Calculated properties

Compound	Case	Theory	Remark	Transition level above valence band of amorphous Y2O3 (0/-1) [eV]	Transition level below conduction band of amorphous Y2O3 (0/-1) [eV]	Transition level above valence band of amorphous SiO2 (0/-1) [eV]	Transition level below conduction band of amorphous SiO2 (0/-1) [eV]
an O vacancy near the interface of amorphous Y2O3 on amorphous SiO2	2.7 Å into the amorphous Y2O3 from interface 1, at a site bonded to 4 Y	HSE06 hybrid DFT	one site in one model; the glass itself may hold the carrier; this method missed its lab check	4.40	0.75	5.92	1.55